Crystal	Symmetry	Case	Functional	Remark	Result
ordered Ta1.5Nb0.5WCu	Pmm2, orthorhombic	-	DFT (PBEsol)	-	density of states within about 0.2 eV of the Fermi level 0.851 states/eV per atom
MgY2Ag	P4mm	-	DFT (PBEsol)	-	density of states within about 0.2 eV of the Fermi level 1.256 states/eV per atom; mean Fermi velocity 2.457 10⁵ m/s; energy relative to the P4/mmm structure 79.66 meV/atom
RuCu8	I4/mmm	-	DFT-LDA	-	density of states within about 0.2 eV of the Fermi level 0.676 states/eV per atom
Ru2Ir3Cr	Amm2, orthorhombic	uniaxial [010] strain of -1.5%, laterally clamped	vdW-DF-cx	-	density of states within about 0.2 eV of the Fermi level 0.753 states/eV per atom
EuC2	C2/c, monoclinic	-	AM05+U	-	density of states within about 0.2 eV of the Fermi level 0.435 states/eV per atom; spin polarisation near the Fermi level 90.76 %; largest spin moment on one atom 6.644 μB
ScNiGa	P-62m	-	SCAN	doubtful	density of states within about 0.2 eV of the Fermi level 0.683 states/eV per atom
Ni8N	Fm-3m, cubic	antiferromagnetic order between adjacent (111) planes	DFT (PBEsol)	-	density of states within about 0.2 eV of the Fermi level 1.510 states/eV per atom; largest spin moment on one atom 0.517 μB; energy relative to the ferromagnetic start 4.20 meV per Ni atom
L12 Ni3Pt	-	applied [110]–[001] shear of +3.6%	TPSS	-	density of states within about 0.2 eV of the Fermi level 1.479 states/eV per atom; mean Fermi velocity 2.600 10⁵ m/s; spin polarisation near the Fermi level -66.02 %; largest spin moment on one atom 0.722 μB; energy relative to the unstrained cell 6.658 meV/atom; shear stress 5.072 GPa
InCuHf	P-62m, hexagonal	(0001) plane strained biaxially by +1.5%	r2SCAN-L	-	density of states within about 0.2 eV of the Fermi level 0.417 states/eV per atom; energy relative to the unstrained cell 3.967 meV/atom; mean in-plane stress, positive in tension 2.300 GPa
Ti2HfSe6	C2/m, monoclinic	(001) plane strained biaxially by -1.6%	r2SCAN meta-GGA	-	density of states within about 0.2 eV of the Fermi level 0.071 states/eV per atom; energy relative to the unstrained cell 3.195 meV/atom; mean in-plane stress, positive in tension -1.255 GPa
AlAgIrNb	P42/mmc, tetragonal	-	r2SCAN meta-GGA	-	density of states within about 0.2 eV of the Fermi level 0.484 states/eV per atom
GeHfS2Te2	P-3m1, trigonal	-	r2SCAN+rVV10	-	density of states within about 0.2 eV of the Fermi level 0.254 states/eV per atom
BiSnNiSb	Pm, monoclinic	-	r2SCAN meta-GGA	-	density of states within about 0.2 eV of the Fermi level 0.506 states/eV per atom
AlCr4Mn	F-43m, cubic	in the WCr4Al lattice	r2SCAN meta-GGA	-	density of states within about 0.2 eV of the Fermi level 0.735 states/eV per atom; spin polarisation near the Fermi level 27.94 %; largest spin moment on one atom 3.159 μB
NbS	I41md, tetragonal	-	HSE06 hybrid DFT	-	density of states within about 0.2 eV of the Fermi level 0.436 states/eV per atom; mean Fermi velocity 5.859 10⁵ m/s
V2Se3	C2/m, monoclinic	ε_[010] = +0.8%, uniaxial	vdW-DF-C09	doubtful: the average over energy may be far from the value at the Fermi level itself, and can even change the other way	density of states within about 0.2 eV of the Fermi level 0.431 states/eV per atom
Ga2CdRh2La3	Amm2, orthorhombic	-	BEEF-vdW	-	density of states within about 0.2 eV of the Fermi level 0.799 states/eV per atom
Sr2RuS4	I4/mmm	-	SCAN+rVV10	-	density of states within about 0.2 eV of the Fermi level 0.627 states/eV per atom
AlPt2Cd	P4/mmm, tetragonal	in the MgPt2Al lattice	MS-PBEl	-	density of states within about 0.2 eV of the Fermi level 0.334 states/eV per atom; mean Fermi velocity 6.970 10⁵ m/s
Mg3RuPd2InPb2	Amm2	on the lattice of Mg3RuPd2InGe2	DFT (PBEsol)	doubtful	density of states within about 0.2 eV of the Fermi level 0.382 states/eV per atom
ordered Rb0.5K0.5CuF3	I422, tetragonal	under 4 GPa	r2SCAN meta-GGA	-	density of states within about 0.2 eV of the Fermi level 0.342 states/eV per atom; largest spin moment on one atom 0.000 μB
ZnCrHf2	P4/mmm, tetragonal	in the Ti2CrZn lattice	HSE06 hybrid DFT	-	density of states within about 0.2 eV of the Fermi level 0.675 states/eV per atom; mean Fermi velocity 4.264 10⁵ m/s; elastic constant C11 352.0 GPa; elastic constant C12 200.7 GPa; elastic constant C13 177.3 GPa; elastic constant C33 269.6 GPa
PdNi3GeSi3	R3	+2% uniaxial strain along [11-20]	DFT (PBEsol)	-	density of states within about 0.2 eV of the Fermi level 0.353 states/eV per atom; energy relative to the unstrained cell 1.442 meV/atom; uniaxial stress, positive in tension 1.877 GPa
AlTa5	C2/m, monoclinic	under 6 GPa	BEEF-vdW	-	density of states within about 0.2 eV of the Fermi level 0.787 states/eV per atom